| Compound | Symmetry | System | Theory | Remark | Result | experiment |
|---|---|---|---|---|---|---|
| rhombohedral Ni₃TlS₃ | R3̄ | - | r2SCAN+rVV10 | - | modulus of rigidity 23 GPa; Young's modulus E 60 GPa | - |
| rhombohedral Al₃Ni₄Mn | R3̄m | - | DFT-r2SCAN | the magnetic order is undecided | maximum local magnetic moment 3.63 μ_B; volume magnetization μ_0M 0.00 T; absolute value of the spin polarization at E_F 0.00 %; FM stabilisation energy against the most favourable competing order -6 meV per magnetic atom | - |
| realgar (As4S4) | P21/c | (010) surface | r2SCAN+rVV10 | - | ionization potential (IP) 5.77 eV | - |
| face-centered cubic thorium | - | (311) surface plane | DFT-r2SCAN | - | work function Φ 3.30 eV | Th (Fm-3m): work function = 3.4 eV (value at 0 K) |
| Cr3Si-type PtMo₃ | - | (100) surface plane | r2SCAN+rVV10 | - | work function Φ 4.54 eV | - |
| RhHf7Ti16O48 | P1 | - | DFT-r2SCAN | - | average volume per atom 11.4 A^3/atom | - |
| Na8Si7O18 | R-3m | - | DFT-HSE06 | - | calculated direct gap E_g^dir 6.70 eV | - |
| τ-Ni₂₁B₆Sb₂ | - | - | DFT-r2SCAN | - | calculated bandgap 0.00 eV | - |